{"formula": "Al2NiSe4", "sg": "C2/m", "xc": "DFT-r2SCAN", "remark": "not the ground state; doubtful", "density [g/cm³]": 5.321, "mean distance to the nearest neighbour [Å]": 2.482, "lattice constant a [Å]": 13.06, "lattice constant b [Å]": 3.714, "lattice constant c [Å]": 6.247, "β of the conventional cell [°]": 118.0}
{"formula": "Bi2ScSe4", "sg": "R-3m", "xc": "r2SCAN+rVV10", "density [g/cm³]": 7.002, "mean distance to the nearest neighbour [Å]": 2.782, "lattice constant a [Å]": 3.891, "lattice constant c [Å]": 42.26, "mean distance from the Sc site to its 6 nearest neighbours [Å]": 2.710}